Computed values

Formula	Space group	System	Functional	Result
orthorhombic SnSi3	Pmmn, no. 59	-0.75% biaxial strain in the (010) plane	hybrid DFT (HSE06)	longest center-to-vertex distance in the Sn coordination polyhedron 2.597 Å; out-of-plane strain normal to (010) 0.402 %
monoclinic PbSi3C3Sn	Pm, no. 6	+1% biaxial strain in the (001) plane	DFT (r2SCAN)	longest center-to-vertex distance in the Sn coordination polyhedron 2.509 Å; out-of-plane strain normal to (001) -0.588 %
orthorhombic SnGe	Pmna, no. 53	-	DFT (r2SCAN)	longest center-to-vertex distance in the Sn coordination polyhedron 2.823 Å
orthorhombic Sn3Pb2Si3	Amm2, no. 38	at 1 GPa	DFT (r2SCAN)	longest center-to-vertex distance in the Sn coordination polyhedron 2.894 Å; volume change -1.981 %
orthorhombic Si2CSn	Fmm2, no. 42	-1.5% biaxial strain in the (010) plane	DFT (r2SCAN)	longest center-to-vertex distance in the Sn coordination polyhedron 2.196 Å; out-of-plane strain normal to (010) 0.872 %